When a wurtzite-structured Al0.67Sc0.33N(0001) thin film with hafnium (0001) top and bottom electrodes shorted together (hcp hafnium contacts strained to fit a film 8 cation layers thick, ordered alloy with the less common cation in zigzag chains, single polarization domain) is calculated with r2SCAN+rVV10 (remark: not checked against measurements; an interface reacted; a band edge is near the Fermi level in r2SCAN+rVV10, so carriers may spill into the film), the out-of-plane zero-field polarization of the structure at the film center, relative to the layered hexagonal phase is 107.9 μC/cm2 and the electric displacement at the centre of the film is 110.0 μC/cm2.
When the reaction 11/2 AlH3(N(CH3)3)(g) + TaF5(g) → Al3Ta(s) + 5/2 AlHF2(g) + 11/2 N(CH3)3(g) + 7 H2(g) is calculated with RPBE//rev-vdW-DF2 (remark: this method missed its lab check, putting depositions too far uphill), the electronic contribution to the reaction energy is -2.33 eV, the reaction free energy ΔG(T = 200 °C, pi = 1 bar for each gas) is -7.74 eV, the reaction free energy ΔG(T = 300 °C, pi = 1 bar for each gas) is -8.78 eV and the reaction free energy ΔG(T = 400 °C, pi = 1 bar for each gas) is -9.83 eV.